{"compound": "skutterudite EuOs4Sb12", "system": "+3% strain along [111], no Poisson relaxation", "method": "CHGNet 0.3.0 (machine-learned potential)", "elastic strain energy [meV/atom]": 5.865, "uniaxial normal stress (compression negative) [GPa]": 2.458}